PBEsol on HSE06 geometries gives F on O's site next to Sr on Hf's site in monoclinic HfO2 (space group P21/c) (charge 0, spin 1/2, on the O site with 3 Hf at a mean 2.08 Å, about C1 symmetry, nucleus: O with 2 Hf at 2.03 to 2.10 Å, 1 O at 2.09 Å and 1 Sr at 2.37 Å, with the most spin) (remark: this charge is never the stable one) a ¹⁷O isotropic hyperfine coupling constant of -36.3 MHz, an axial component of the ¹⁷O hyperfine tensor, (A∥ − A$_{iso}$)/2 of -76.2 MHz, a ¹⁷O quadrupole coupling constant of -7.21 MHz and a Voronoi spin population of the atom of 0.482 electrons.
r2SCAN on HSE06 geometries gives the Rh$_{\mathrm{Zr}}$ defect in monoclinic ZrO$_{2}$ (space group P2$_{1}$/c) (charge -2, spin 1/2, about C1 symmetry, nucleus: O with 2 Zr at 1.98 to 2.00 Å and 1 Rh at 2.19 Å, 2.19 Å from the atom with the most spin) (remark: this charge is never the stable one; in a test radical the isotropic part was over 25% off the all-electron value) a ¹⁷O isotropic hyperfine coupling constant of -61.6 MHz and an axial component of the ¹⁷O hyperfine tensor, (A∥ − A$_{iso}$)/2 of -14.6 MHz.
r2SCAN on HSE06 geometries gives the C$_{\mathrm{O}}$–Ge$_{\mathrm{Al}}$ center in alpha-Al$_{2}$O$_{3}$ (space group R$\bar{3}$c) (charge 0, spin 1/2, about C1 symmetry, nucleus: O with 1 Ge at 1.89 Å and 3 Al at 1.89 to 1.97 Å, 2.92 Å from the atom with the most spin) (remark: in a test radical the isotropic part was over 25% off the all-electron value) a ¹⁷O isotropic hyperfine coupling constant of -9.76 MHz and an axial component of the ¹⁷O hyperfine tensor, (A∥ − A$_{iso}$)/2 of -3.09 MHz.